First-principles data

Task: estimate the optB88-vdW result for neutral Se on the W site (Se$_{\mathrm{W}}$) in Nb1 Se2 Te2 W1 (space group #156) (supercell size: 24 atoms).
Answer: density of states within about 0.4 eV of the Fermi energy 0.620 states/eV per atom

Task: estimate the r2SCAN+D3(BJ) result for Nb2 S1 Se7 W2 (space group #6).
Answer: formation energy from the elements -0.82 eV/atom